First-principles data

With HISS, we obtain for Y<sub>2</sub>CuAgC (P4/mmm) a density of states N(E) averaged over approximately E<sub>F</sub> ± 0.2 eV of 0.550 states/eV per atom, a Hill shear modulus of 40.43 GPa, a Young's modulus (Voigt–Reuss–Hill average) of 106.0 GPa, an elastic stiffness c11 of 194.7 GPa, an elastic stiffness c12 of 40.87 GPa and an elastic stiffness c13 of 46.45 GPa.